Task: estimate the PBEsol result for Hf₂SnSiO₈ (I-4m2) (under biaxial strain of +2% in the (001) plane).
Answer: E_strain 10.02 meV atom⁻¹ and avg. in-plane stress (+ = tension) 6.500 GPa

Task: estimate the PET-OMAD-S (machine-learned potential) result for WMoO6 (Fm-3m) (+2.4% biaxial strain in the (001) plane).
Answer: E_strain 28.05 meV atom⁻¹ and avg. in-plane stress (+ = tension) 12.86 GPa

Q: What does PET-OMat-S (machine-learned potential) give for Ga₃AlPSb₃ (Cm) (shear strain of +3.6% between the [100] and [010] directions)?
A: The E_strain is 2.681 meV atom⁻¹ and the σ_shear is 0.874 GPa.

Q: What does CHGNet 0.3.0 (machine-learned potential) give for InGaO3 (R-3) (+1% biaxial strain in the (0001) plane)?
A: The E_strain is 1.839 meV atom⁻¹ and the avg. in-plane stress (+ = tension) is 2.645 GPa.

Task: estimate the PET-OMat-S (machine-learned potential) result for a sheet of aluminium trichloride (under an in-plane biaxial strain of +1%).
Answer: E_strain 1.288 meV atom⁻¹ and mean in-plane 2D stress (positive = tensile) 0.515 N/m

Q: What does SevenNet-0 (machine-learned potential) give for Cu₅NiSn₂ (Pmm2) (-1.6% uniaxial deformation along [010])?
A: The E_strain is 0.952 meV atom⁻¹ and the applied uniaxial stress (σ > 0 for tension) is -1.401 GPa.

Task: estimate the PET-OMAD-S (machine-learned potential) result for WMoAl₁₀ (P312) (biaxially strained by +2% in the (0001) plane, cell otherwise fixed).
Answer: E_strain 10.66 meV atom⁻¹ and avg. in-plane stress (+ = tension) 5.389 GPa

Task: estimate the PBEsol result for RuAl₂ (I4/mmm) (biaxially strained by +1% in the (001) plane, cell otherwise fixed).
Answer: E_strain 3.241 meV atom⁻¹ and avg. in-plane stress (+ = tension) 4.048 GPa